We ran DFT-PBE on ZnGeO3 in C2/c, No. 15 (+1.2% axial strain in the [001] direction) and found that its maximum first-shell O–neighbour separation r_max is 2.123 Å and its average lateral strain is -0.082 %.